Simulation summary

rhombohedral perovskite LaAlO3, interstitial F (F_i) diffusion, path: the lowest for long-range travel, charge -1 by GGA-PBEsol (remark: not checked against measurements) -> migration barrier 0.69 eV
Si3N4(0001) (β phase, clean surface), band of the scissor of CH2 bonded to C and N (mixed with the umbrella of CH3 bonded to N; the lower in wavenumber of 2 such; one mode per cell) at the reacting site after the step Hf(NEtMe)4 → Hf(NEtMe)3* + NEtMe*, cell area 1.5 nm² by r2SCAN+rVV10 (remark: such values missed their lab check in r2SCAN+rVV10; the product may have lower forms) -> harmonic wavenumber 1444 cm-1
F-terminated α-quartz SiO2(0001) (9.7 F/nm²), etch step (*O)2SiF2 + CH3F(g) → (*O)SiF3 + *OCH3 (CH3F breaking the Si-O back bond), 1.44 nm² surface cell by transition-state theory on HSE06-D3(BJ)//r2SCAN+rVV10 (remark: r2SCAN+rVV10 missed its lab check on barriers) -> log10 of the rate of crossing the barrier in s⁻¹ (from the gas at 1 Torr, per free site, 25 °C) -46.8, log10 of the rate of crossing the barrier in s⁻¹ (from the gas at 1 Torr, per free site, 250 °C) -26.2, log10 of the rate of crossing the barrier in s⁻¹ (from the gas at 1 Torr, per free site, 600 °C) -15.0, log10 of the rate constant of crossing the barrier in s⁻¹ (from the adsorbed state, 25 °C) -38.9
amorphous In-Ga-Zn-O (In:Ga:Zn = 1:1:4), O atom (bonded to 1 In, 1 Ga and 2 Zn; 3.97 Å from the defect) at interstitial H (charge +1; as a hydroxyl; nearest metals Ga at 2.4 Å, Zn at 2.6 Å, In at 2.6 Å, Ga at 3.1 Å and Ga at 3.5 Å) by LAK on r2SCAN geometries (remark: such values missed their lab check; a learned potential made the glass; the sign means little, as η is near 1) -> quadrupole coupling C_Q of ¹⁷O -2.72 MHz